Calculated properties

Ti₂NbO₂N₃ (Cmcm, orthorhombic) | r2SCAN meta-GGA | static dielectric constant: 53
Sr₃Zn₃Sb₄ (I4̄3d, cubic) | r²SCAN+rVV10 | static dielectric constant: 26
CuPaCl₆ (R3̄, rhombohedral) | r2SCAN meta-GGA | static dielectric constant: 10
CsIF (I4/mmm) | r2SCAN meta-GGA | static dielectric constant: 10
NaN3 (Pmmn) | HSE06 hybrid DFT | static dielectric constant: 6; vs observed: NaN3 (R-3m): static permittivity 6.4
stannite-type Cu₂ZnSiTe₄ | r²SCAN+rVV10 | static dielectric constant: 13
elpasolite Cs₂KAlF₆ (Fm3̄m, cubic) | r2SCAN meta-GGA | static dielectric constant: 6
CsHgScSe₃ (Cmcm, orthorhombic) | r²SCAN+rVV10 | static dielectric constant: 25
marcasite FeTe₂ (Pnnm, orthorhombic) | r2SCAN meta-GGA | static dielectric constant: 27
FeSbSe (P2₁/c, monoclinic) | r2SCAN meta-GGA | static dielectric constant: 35
AgCuSe (Cmcm, orthorhombic) | HSE06 hybrid DFT | static dielectric constant: 11
NaNbO3 (R3c) | r2SCAN meta-GGA | static dielectric constant: 40; vs observed: NaNbO3 (perovskite, Pbcm): static permittivity 350